## elementary step N₂H₄* → NH₂NH* + H* on CH₂CHCH₂-covered Rh(111) with 2.0 preadsorbed CH₂CHCH₂ per nm², supercell area of 1.01 nm²
optB88-vdW//rev-vdW-DF2 results
remark: not checked against measurements
reaction energy (each species adsorbed separately): -0.37 eV